* hafnon (HfSiO4), pair made of La substituting for Hf and Si on the Hf site, charge -2, spin 1/2, about C1 symmetry, nucleus: Hf with 8 O at 2.00 to 2.36 Å, 3.94 Å from the atom with the most spin: HSE06 (remark: the isotropic part lacks core polarization) ¹⁷⁷Hf isotropic hyperfine parameter a_iso -1.53 MHz, ¹⁷⁷Hf anisotropic hyperfine parameter b (A∥ = a + 2b) -0.08 MHz
* corundum (Al2O3), pair made of La substituting for Al and Y substituting for Al, lowest formation energy configuration for each q: r2SCAN (remark: not checked against measurements) minimum principal component of the elastic dipole tensor for q = 0 (positive = expansive) 29.5 eV, intermediate eigenvalue of the elastic dipole tensor in charge state 0 (positive for lattice expansion) 57.8 eV, highest principal component of the elastic dipole tensor, P_max (charge state 0, positive for expansion of the host) 60.9 eV
* an As vacancy near the interface of pseudomorphic Al0.25Ga0.75As on GaAs(001), 7.8 Å into the Al0.25Ga0.75As from interface 2, at a site bonded to 1 Al + 3 Ga: HSE06 (remark: one site in one model) net spin magnetic moment in charge state +3 0.00 μ_B, shortest distance between neighbouring atoms across the vacancy, Al-Ga, charge state +3 4.88 angstrom
* heavily selenium-doped β-Ga2O3 (C2/m) with dopants occupying 4.17% of the gallium sites (1.6×10²¹ atoms/cm³), neutral dopants periodically arranged on Cs sites with 4-fold oxygen coordination, undoped lattice constants from r2SCAN, SOC omitted: r2SCAN (remark: not checked against measurements; another form is close in energy, and other methods may prefer it) calculated mean energy of the second-lowest minority-spin in-gap impurity band relative to the VBM 3.12 eV, calculated E_bottom of the second-lowest minority-spin in-gap impurity band measured from the VBM 3.07 eV, calculated top of the second-lowest minority-spin impurity band in the gap above the valence band edge 3.15 eV, filling of the second-lowest minority-spin dopant-induced band in the gap 0.0 %, localisation on Se of the second-lowest minority-spin in-gap impurity band 53 %, share of the second-lowest minority-spin intragap impurity band carried by the host atoms adjacent to the Se dopant 33 %